First-principles data

Al3InTe4 [I-42m] was studied in PET-OMat-S (machine-learned potential), where its E_form equals -0.11 eV per atom.
tetragonal TiNbGe [P4/nmm, no. 129] was studied in HSEsol (remark: doubtful: it includes the strain energy of another functional's geometry), where its energy relative to the P-62m phase equals 84.87 meV atom⁻¹.
monoclinic Cs2BaCd2Se4 [C2/m, no. 12] (ε_[100] = +2.4%, uniaxial) was studied in DD-RSH-CAM, where its calculated bandgap energy equals 3.10 eV.
Within PBEsol, Mn3Ge [I4/mmm] (+1% biaxial strain in the (100) plane) (remark: not the ground state) is found to have a lowest zone-centre optic mode frequency (negative when imaginary) of 214.6 1/cm.